Computed values

r2SCAN+rVV10 run on isolated Sb atom on suspended single-layer h-BN containing a hexavacancy (one hexagonal ring removed), in its adsorbed configuration finished: net atomic charge of Sb from Bader analysis = 0.62 e, Hirshfeld moment on Sb = 0.81 μB, total magnetization = 1 μB, shortest Sb-N distance = 2.04 Å
DFT (r2SCAN) run on an extra Sb atom in hydrogenated amorphous silicon carbonitride (SiCN:H) with 39% H, charge +3, mean over cells' lowest sites (remark: the glass is a bond-switching model) finished: net atomic charge of Sb from Bader analysis = 1.51 e, total magnetization = 0 μB
DFT (r2SCAN) run on extra Sb atom in OSG (SiCOH) with a methyl group on every Si, charge +2 e, most stable site in each amorphous cell, cell-averaged (remark: the glass is a bond-switching model) finished: net atomic charge of Sb from Bader analysis = 1.23 e, total magnetization = 1 μB
DFT (r2SCAN) run on GaN [P63mc], Sb on Ga's site at the I2 stacking fault on (0001), charge 0 finished: Bader charge on Sb at the site closest to the fault plane = 1.54 e, d_min(Sb–X) at the site nearest the fault plane, X = any neighboring atom = 2.101 Å, Q_Bader(Sb), far from the fault = 1.59 e, nearest-neighbor distance of Sb far from the fault = 2.131 Å, relaxation volume far from the fault = 11.7 Å^3
DFT (r2SCAN) run on Rh [No. 225], Sb replacing Rh at the coherent twin interface with (111) twin plane finished: Bader charge on Sb at the site closest to the fault plane = 0.71 e, d_min(Sb–X) at the site nearest the fault plane, X = any neighboring atom = 2.721 Å, Q_Bader(Sb), far from the fault = 0.72 e, nearest-neighbor distance of Sb far from the fault = 2.719 Å, relaxation volume far from the fault = 5.5 Å^3
r2SCAN+rVV10 run on one Sb atom on free-standing monolayer 1T-HfS2 with one S vacancy in the upper face, where it lands from below finished: net atomic charge of Sb from Bader analysis = 0.30 e, shortest Sb-S distance = 2.44 Å, shortest Sb-Hf distance = 3.03 Å
r2SCAN+rVV10 run on single Sb atom on suspended single-layer 1T-PtSe2 with one V_Se in the top face, in its adsorbed configuration, reached from the upper face finished: net atomic charge of Sb from Bader analysis = 0.72 e, Hirshfeld moment on Sb = 0.12 μB, total magnetization = 1 μB, shortest Sb-Pt distance = 2.61 Å
DFT (r2SCAN) run on additional antimony atom in the amorphous Al2O3 matrix, charge +1 e, most stable site in each amorphous cell, cell-averaged (remark: a learned potential made the glass) finished: net atomic charge of Sb from Bader analysis = 0.66 e, total magnetization = 0 μB
r2SCAN+rVV10 run on one Sb adatom on unsupported graphene with a tri-vacancy, in its adsorbed configuration finished: net atomic charge of Sb from Bader analysis = 1.21 e, shortest Sb-C distance = 2.09 Å
r2SCAN+rVV10 run on single Sb atom on suspended single-layer 1H-MoS2 with one V_S in the top face, in its adsorbed configuration, reached from the upper face finished: net atomic charge of Sb from Bader analysis = 0.19 e, Hirshfeld moment on Sb = 0.21 μB, total magnetization = 1 μB, shortest Sb-Mo distance = 2.77 Å
DFT (r2SCAN) run on an extra Sb atom in amorphous InGaZnO4, charge +5, mean over cells' lowest sites (remark: a learned potential made the glass) finished: net atomic charge of Sb from Bader analysis = 3.03 e, total magnetization = 0 μB
DFT (r2SCAN) run on GaSb [No. 216], Sb replacing Ga at the coherent twin interface with (111) twin plane, ortho-twin, in the 0 charge state finished: Bader charge on Sb at the site closest to the fault plane = 0.18 e, d_min(Sb–X) at the site nearest the fault plane, X = any neighboring atom = 2.93 Å, Q_Bader(Sb), far from the fault = 0.18 e, nearest-neighbor distance of Sb far from the fault = 2.935 Å, relaxation volume far from the fault = 23.5 Å^3
DFT (r2SCAN) run on AlAs [No. 216], substitutional Sb on the Al site at the (111) intrinsic stacking fault, charge state 0 finished: Bader charge on Sb at the site closest to the fault plane = 0.60 e, d_min(Sb–X) at the site nearest the fault plane, X = any neighboring atom = 2.748 Å, Q_Bader(Sb), far from the fault = 0.60 e, nearest-neighbor distance of Sb far from the fault = 2.749 Å, relaxation volume far from the fault = 18.8 Å^3
DFT (r2SCAN) run on β-Si3N4 [No. 176], Sb_N, charge +2, on the N site with 3 Si at 1.73 Å, atom: Sb with 5 N at 2.33 to 3.00 Å and 3 Si at 2.36 Å, part of the defect finished: ground-state Bader charge of Sb = -0.58 e
DFT (r2SCAN) run on BN [F-43m], Sb on N's site at the coherent twin boundary on (111), a rotation twin, charge 0 finished: Bader charge on Sb at the site closest to the fault plane = 0.52 e, d_min(Sb–X) at the site nearest the fault plane, X = any neighboring atom = 1.926 Å, Q_Bader(Sb), far from the fault = 0.54 e, nearest-neighbor distance of Sb far from the fault = 1.923 Å, relaxation volume far from the fault = 20.2 Å^3
rev-vdW-DF2 run on one Sb atom on suspended single-layer 1H-TaS2 containing one Ta vacancy, in its adsorbed configuration finished: net atomic charge of Sb from Bader analysis = 1.07 e, Hirshfeld moment on Sb = 0.00 μB, total magnetization = 0 μB, shortest Sb-S distance = 2.48 Å